When Al4 Ca2 Pd1 Pt3 (space group #115) is calculated with v2-sregTM, the D(E) averaged from about 0.4 eV below to about 0.4 eV above E_F is 0.485 states/eV per atom.